First-principles data

MACE-MPA-0 (machine-learned potential) predicts that La6 N4 O1 S1 (C2/m, no. 12) has a lowest q = 0 optical phonon frequency ν_opt (minus sign if imaginary) of 50.01 1/cm.

HISS gives Hf5 W1 (P4/mmm, no. 123) (remark: without LO-TO splitting) a highest-frequency Γ mode without LO–TO splitting of 149 1/cm.

HSE06 hybrid DFT predicts that Ti3Pt2Si (P4/mmm) has a density of electronic states g(E) within roughly 0.2 eV on either side of the Fermi level of 0.570 states/eV per atom, a VRH shear modulus G of 77.68 GPa, an aggregate Young's modulus Y (VRH) of 205.4 GPa, an elastic stiffness coefficient c11 of 310.4 GPa, an elastic stiffness coefficient c12 of 122.0 GPa and an elastic stiffness coefficient c13 of 132.6 GPa.

optB86b-vdW predicts that half-Heusler ScRhTe (+2.25% isotropic strain within the (001) plane) has a lowest q = 0 optical phonon frequency ν_opt (minus sign if imaginary) of 158.2 1/cm.